Crystal; System; Functional; Remark; Result
hydroxylated α-cristobalite SiO2(101) (single silanols, 4.9 OH/nm²); In atom (bonded to 3 Br, and to O of the surface) of intact adsorbed InBr3, areal coverage of 0.61 per square nanometer; HSE06 ΔSCF on r2SCAN+rVV10 geometries; not checked against measurements; EB(In 3d5/2) − EB(In 3d5/2 of In bonded to 3 Br in gas-phase InBr3) -1.28 eV
α-Al2O3 (0001) (hydroxylated, bridging OH: 15.3 nm⁻²); "In atom (in CH3In; bonded to C, and to 3 O of the surface) of the adsorbed product of the step O-H* + O-InMe2* → (O)2InMe* + CH4 (earlier: InMe3 binds at O-H and loses Me as CH4), areal coverage of 0.73 per square nanometer"; r2SCAN ΔSCF on r2SCAN+rVV10 geometries; "not checked against measurements; the product may have lower forms"; "core-level shift (CLS) of In 3d5/2 relative to indium coordinated by 3 C in a free trimethylindium molecule -1.92 eV; initial-state core-level binding-energy shift of In 3d5/2 relative to In bonded to 3 C in TMI gas -1.09 eV; core-hole screening contribution to the In 3d5/2 BE shift, referenced to In bonded to 3 C in gaseous TMI -0.83 eV"
hydroxylated SnO2(110) surface of rutile carrying 4.7 terminal plus 4.7 bridging OH per nm²; "In atom (in CH4InO; bonded to O and C, and to 2 O of the surface) of the adsorbed product of the step O-InMe2* + H2O → O-InMe(OH)* + CH4 (earlier: InMe3 binds at O-H and loses Me as CH4), areal coverage of 0.78 per square nanometer"; PBEsol ΔSCF on r2SCAN+rVV10 geometries; "not checked against measurements; the product may have lower forms"; core-level shift (CLS) of In 3d5/2 relative to indium coordinated by 3 C in a free trimethylindium molecule 0.00 eV
clean In0.5Ga0.5As(110); "surface In atom (bonded to 3 As, and to I of the adsorbate; 0.3 Å below the adsorbate-free surface's top heavy atom) beside reacted SiH2I2 (split into H2ISi (on As) and I (on In)), areal coverage of 0.69 per square nanometer"; PBEsol ΔSCF on r2SCAN+rVV10 geometries; "its lab check passed, but had no case like this; the alloy is an ordered stand-in; other products may be lower"; ΔBE(In 3d5/2) vs. the substrate peak 0.20 eV
clean (111) surface of palladium; "In atom (in CH3In; bonded to C, and to 3 Pd of the surface) of reacted InMe3 (split into CH3In (on Pd) and 2 × CH3 (on Pd)), areal coverage of 0.95 per square nanometer"; r2SCAN ΔSCF on r2SCAN+rVV10 geometries; "not checked against measurements; other products may be lower"; "work-function-corrected In 3d5/2 core-level shift relative to In bonded to 3 C in gaseous InMe3 (adsorbate-free surface Φ added) -1.41 eV; initial-state part of the In 3d5/2 shift (relative to In bonded to 3 C in gaseous InMe3, after adding the adsorbate-free surface's work function) 1.63 eV; final-state (screening) part of the In 3d5/2 shift (relative to In bonded to 3 C in gaseous InMe3, after adding the adsorbate-free surface's work function) -3.04 eV"
bare (110) surface of rutile TiO2; "In atom (in C2H6In; bonded to 2 C, and to 2 O of the surface) of the adsorbed product of the step InMe3 → InMe2* + Me*, areal coverage of 0.87 per square nanometer"; r2SCAN ΔSCF on r2SCAN+rVV10 geometries; "not checked against measurements; the product may have lower forms"; "core-level shift (CLS) of In 3d5/2 relative to indium coordinated by 3 C in a free trimethylindium molecule 0.10 eV; initial-state core-level binding-energy shift of In 3d5/2 relative to In bonded to 3 C in TMI gas 1.43 eV; core-hole screening contribution to the In 3d5/2 BE shift, referenced to In bonded to 3 C in gaseous TMI -1.33 eV"